DFT results

- C15 Ru₂La: optPBE-vdW density of states N(E) averaged over approximately EF ± 0.2 eV 1.488 states/eV per atom
- Zr₂HfSe₃Te₃ in P3m1, No. 156, at 1.5 gigapascals: rVV10 density of states N(E) averaged over approximately EF ± 0.2 eV 0.270 states/eV per atom